DFT results

formula  symmetry  functional  surface energy γ [J/m²]
Lu2IrAg(331) slab  Fm-3m  r2SCAN+rVV10  1.56